First-principles data

When hexagonal Pt2MgSi [P63/mmc] is calculated with DFT-r2SCAN, the cell volume per atom is 15.9 Å^3/atom.
When monoclinic HfSc2O5 [C2/c] is calculated with DFT-HSE06, the theoretical smallest valence-to-conduction band separation at the same k-point is 5.96 eV.
When a (110) slab of orthorhombic VAlMgO4 [Imma] is calculated with DFT-r2SCAN, the Ead (intact NH3, r2SCAN) is -1.16 eV.
When orthorhombic tetraarsenic hexoxide (As4O6) [Cmcm] is calculated with r2SCAN+rVV10, the D_calc is 3.11 g/cm^3, the decomposition energy (negative if stable) is 34 meV atom⁻¹ and the cohesive energy is 4.20 eV per atom. As measured, As4O6 (phase not stated) has a density of 3860 kg/m³ (293 K). As measured, As4O6 (arsenolite, Fd-3m) has a cohesive energy of 4.1007 eV per atom (0 K).
When tetragonal ordered Ba0.5Sr0.5WO4 [I-4] is calculated with DFT-r2SCAN, the energy gain on self-trapping of an excess electron is 1.01 eV, the self-trapped electron level depth is 2.27 eV and the W-centered electron polaron level depth is 2.27 eV.
When a (010) slab of orthorhombic PdCs4Te2Br2 [Cmmm] is calculated with r2SCAN+rVV10, the γ_surf is 0.35 J/m².
We ran DFT-r2SCAN on a (10-10) slab of trigonal Ta2Ca4O9 [P-3c1] and found that its ionisation energy I at the semilocal level is 4.80 eV and its EA (semi-local DFT) is -0.29 eV.
When cubic BiCs3O3 [I-43m] is calculated with DFT-HSE06, the theoretical band gap Eg is 3.85 eV.
We ran DFT-r2SCAN on cubic Cs2Ca2S3O12 [P213] and found that its net magnetization is 0.00 μB/atom.
When orthorhombic Cu4AcCa [Immm] is calculated with DFT-r2SCAN, the D_calc is 6.84 g/cm^3, the cohesive energy is 3.66 eV per atom and the N(EF) is 0.489 per eV per atom.
When monoclinic Sn4PbTl2Nb5Ti10Rb [C2/m] is calculated with DFT-r2SCAN, the D_calc is 7.34 g/cm^3, the decomposition energy (negative if stable) is 50 meV atom⁻¹, the cohesive energy is 4.59 eV per atom and the N(EF) is 0.86 per eV per atom.
We ran DFT-r2SCAN on tetragonal Ag3Pd [I4/mmm] and found that its compression modulus is 121 GPa.
We ran HSE06 with spin-orbit coupling on cubic HfAg3LiTe4 [P-43m] and found that its minimum direct gap minus fundamental gap from HSE06 with spin-orbit coupling is 0.42 eV and its HSE06 energy gap without minus with spin-orbit interaction is 0.15 eV.
We ran DFT-r2SCAN on a (10-12) slab of hexagonal Co3YB2 [P6/mmm] and found that its work function is 3.69 eV.
We ran r2SCAN+U on YCuO2 [I4/mmm] and found that its modulus of rigidity is 33 GPa and its Young's modulus is 88 GPa.
When hexagonal hafnium pyrovanadate (HfV2O7) [P63/mmc] is calculated with DFT-r2SCAN, the net magnetization is 0.00 μB/atom.
When monoclinic lanthanum oxyorthosilicate is calculated with DFT-HSE06, the cell volume per atom is 14.7 Å^3/atom.
When hexagonal V2YCs5O8Te [P63/mmc] is calculated with DFT-r2SCAN, the ΔEf is -2.44 eV per atom.
When tetragonal PtNi2Ta [I4/mmm] is calculated with DFT-r2SCAN, the theoretical band gap Eg is 0.00 eV.
When a (231) slab of orthorhombic RhMnGe [Ima2] is calculated with DFT-r2SCAN, the γ_surf is 1.45 J/m².
We ran r2SCAN+U on triclinic FeKSi3O8 [P-1] and found that its max. atomic moment is 3.84 Bohr magnetons, its saturation magnetization is 0.00 T and its magnetic energy difference ΔE = E_other − EFM (lowest-energy other order) is -6 meV per magnetic atom.
When tetragonal BiAl2Ti4 [P4/nmm] is calculated with DFT-PBEsol, the D_calc is 6.21 g/cm^3, the decomposition energy (negative if stable) is 33 meV atom⁻¹ and the N(EF) is 1.03 per eV per atom.
We ran r2SCAN+rVV10 on orthorhombic SnMg2S4 [Pnma] and found that its net magnetization is 0.00 μB/atom.
When tetragonal Mn4NaB4 [P42/n] is calculated with DFT-r2SCAN, the D_calc is 4.76 g/cm^3, the decomposition energy (negative if stable) is 294 meV atom⁻¹, the cohesive energy is 4.41 eV per atom and the N(EF) is 0.31 per eV per atom.